Crystal, Space group, Functional, Formation energy [eV per atom]
ordered Mg0.5Zn0.5O, "I-42d, #122", PBEsol, -2.1
Hg3MgSe2Te2, "Cmm2, #35", HSE06, -0.5